Calculated properties

GaSc2N3 (Cmcm), +3% biaxial strain in the (100) plane, other dimensions held | r2SCAN meta-GGA | mean nearest-neighbour distance: 2.060 Å | smallest first-neighbour distance of gallium: 1.954 Å | first-shell Ga bond distance (max.): 2.321 Å
Sr3Sb2P (P-62m), +3.6% shear strain between [1-100] and [11-20] | HSE06 hybrid DFT | mean nearest-neighbour distance: 2.936 Å | smallest first-neighbour distance of phosphorus: 2.314 Å | first-shell P bond distance (max.): 2.314 Å
PdNiCuSn (Pmmm), +3.6% shear strain between [001] and [010] | r2SCAN meta-GGA | mean nearest-neighbour distance: 2.666 Å | smallest first-neighbour distance of copper: 2.666 Å | first-shell Cu bond distance (max.): 2.796 Å
tantalum phosphide (I41md), +1.6% uniaxial strain along [110], other dimensions held | r2SCAN meta-GGA | mean nearest-neighbour distance: 2.533 Å | smallest first-neighbour distance of phosphorus: 2.533 Å | first-shell P bond distance (max.): 2.568 Å
ordered W1.5Mo1.5Ni (P4mm), +1.5% shear strain between [001] and [110] | r2SCAN meta-GGA | mean nearest-neighbour distance: 2.705 Å | smallest first-neighbour distance of nickel: 2.701 Å | first-shell Ni bond distance (max.): 2.761 Å
SrIr3Ga2 (P6/mmm), +3.38% shear strain between [1-100] and [11-20] | r2SCAN meta-GGA | mean nearest-neighbour distance: 2.642 Å | smallest first-neighbour distance of gallium: 2.526 Å | first-shell Ga bond distance (max.): 2.549 Å
bcc iron (Im-3m), +3% biaxial strain in the (110) plane, other dimensions held | DFT (PBEsol) | mean nearest-neighbour distance: 2.436 Å | smallest first-neighbour distance of iron: 2.436 Å | first-shell Fe bond distance (max.): 2.484 Å
Pb2Hf7O16 (R-3), +1.8% shear strain between [1-100] and [0001] | HSE06 hybrid DFT | mean nearest-neighbour distance: 2.105 Å | smallest first-neighbour distance of oxygen: 2.022 Å | first-shell O bond distance (max.): 2.755 Å
HfTa2SiC4 (P3m1), on the lattice of HfTi2SiC4 | r2SCAN meta-GGA | mean nearest-neighbour distance: 1.980 Å | average Ta-site bond length (4 nearest neighbors): 2.052 Å
SrMnCdP (P4/nmm), on the lattice of SrMnZnP | r2SCAN meta-GGA | mean nearest-neighbour distance: 2.570 Å | average Cd-site bond length (4 nearest neighbors): 2.639 Å
Au2ZnSnS4 (I-42m), on the lattice of Ag2ZnSnS4 | r2SCAN meta-GGA | mean nearest-neighbour distance: 2.417 Å | average Au-site bond length (4 nearest neighbors): 2.522 Å
Hg3Pb2S2Te3 (Cm), on the lattice of Cd2Hg3S2Te3 | r2SCAN meta-GGA | mean nearest-neighbour distance: 2.666 Å | average Pb-site bond length (4 nearest neighbors): 2.992 Å
Al4NPSb2 (R3m), on the lattice of Ga4NPSb2 | r2SCAN meta-GGA | mean nearest-neighbour distance: 2.303 Å | average distance from the Al site to its first coordination shell: 2.432 Å
Mn3Pt5 (P2/m), +1% biaxial strain in the (001) plane, other dimensions held | DFT (PBEsol) | mean nearest-neighbour distance: 2.687 Å | smallest first-neighbour distance of manganese: 2.661 Å | first-shell Mn bond distance (max.): 2.784 Å
BaSn (P63/mmc), on the lattice of BaBi | r2SCAN meta-GGA | mean nearest-neighbour distance: 3.505 Å | average Sn-site bond length (8 nearest neighbors): 3.565 Å
TiVPtS6 (Cm), -3% biaxial strain in the (010) plane, other dimensions held | r2SCAN+D3(BJ) | mean nearest-neighbour distance: 2.329 Å | smallest first-neighbour distance of titanium: 2.328 Å | first-shell Ti bond distance (max.): 2.482 Å
HfZr2CrC4 (C2/m), on the lattice of HfTi2CrC4 | r2SCAN meta-GGA | mean nearest-neighbour distance: 2.136 Å | average Zr-site bond length (6 nearest neighbors): 2.234 Å
Pb2ScBiO6 (Fm-3m), on the lattice of Ba2ScBiO6 | HSE06 hybrid DFT | mean nearest-neighbour distance: 2.257 Å | average Pb-site bond length (12 nearest neighbors): 2.958 Å
ZrTi3SSe7 (Cm), on the lattice of ZrSn3SSe7 | r2SCAN+rVV10 | mean nearest-neighbour distance: 2.560 Å | average Ti-site bond length (6 nearest neighbors): 2.607 Å
Cs2TcF6 (P-3m1), +1.5% shear strain between [1-100] and [0001] | r2SCAN meta-GGA | mean nearest-neighbour distance: 2.202 Å | smallest first-neighbour distance of technetium: 1.946 Å | first-shell Tc bond distance (max.): 1.946 Å
TaNiSi2 (Cmcm), on the lattice of ZrNiSi2 | r2SCAN meta-GGA | mean nearest-neighbour distance: 2.320 Å | average Ta-site bond length (14 nearest neighbors): 2.974 Å
Mn7Ni (Pmmm), +4.5% biaxial strain in the (001) plane, other dimensions held | DFT (PBEsol) (remark: doubtful) | mean nearest-neighbour distance: 2.504 Å | smallest first-neighbour distance of nickel: 2.518 Å | first-shell Ni bond distance (max.): 2.583 Å
OsReO6, sheet, +0.8% biaxial strain in its plane | r2SCAN meta-GGA | mean nearest-neighbour distance: 1.822 Å | distance between the outermost atomic planes: 6.157 Å | smallest first-neighbour distance of rhenium: 1.688 Å | first-shell Re bond distance (max.): 2.159 Å
Sc2Ta2BC2 (P1), on the lattice of Sc2Mo2BC2 | r2SCAN meta-GGA | mean nearest-neighbour distance: 2.150 Å | average Ta-site bond length (4 nearest neighbors): 2.122 Å
ScCu2O4 (I41/a), on the lattice of GdCu2O4 | DFT (PBEsol) | mean nearest-neighbour distance: 1.956 Å | average Sc-site bond length (8 nearest neighbors): 2.338 Å
Ti4Mn3Pd (P4/mmm), +1.6% uniaxial strain along [110], other dimensions held | r2SCAN meta-GGA (remark: doubtful) | mean nearest-neighbour distance: 2.625 Å | smallest first-neighbour distance of manganese: 2.600 Å | first-shell Mn bond distance (max.): 2.700 Å
Sr3Hg2Sn2 (Immm), on the lattice of Sr3Zn2Sn2 | DFT (PBEsol) | mean nearest-neighbour distance: 2.975 Å | average Hg-site bond length (3 nearest neighbors): 2.706 Å
CeAu2Ga2 (I4/mmm), on the lattice of CeAu2Si2 | DFT (PBEsol) | mean nearest-neighbour distance: 2.593 Å | average Ga-site bond length (5 nearest neighbors): 2.493 Å
Sc5Rh4Cu (P4/mmm), +3% shear strain between [100] and [001] | r2SCAN meta-GGA | mean nearest-neighbour distance: 2.759 Å | smallest first-neighbour distance of scandium: 2.754 Å | first-shell Sc bond distance (max.): 2.836 Å
CuGePS (R3m), +3% shear strain between [0001] and [1-100] | r2SCAN meta-GGA | mean nearest-neighbour distance: 2.215 Å | smallest first-neighbour distance of sulfur: 2.210 Å | first-shell S bond distance (max.): 2.293 Å
Lu2C (R-3m), on the lattice of Y2C | DFT (PBEsol) | mean nearest-neighbour distance: 2.431 Å | average Lu-site bond length (3 nearest neighbors): 2.431 Å
CuAu-ordered In0.5Ga0.5P, on the lattice of InAlP2 | r2SCAN meta-GGA | mean nearest-neighbour distance: 2.427 Å | average Ga-site bond length (4 nearest neighbors): 2.392 Å